First-principles data

Formula & Symmetry & System & Theory & Bond length N-O (at the defect) [Å] & Mean distance from Al to 2 O neighbours (for the defect's Al) [Å] \\
\hline
HfZrO4 & Pc & Al on Zr's site next to N on O's site, polar orthorhombic phase, Hf and Zr in alternate (001) planes, charge +1, at a 3-fold site of O, C1 symmetry & RPBE at r2SCAN's lattice & 1.429 & 1.847 \\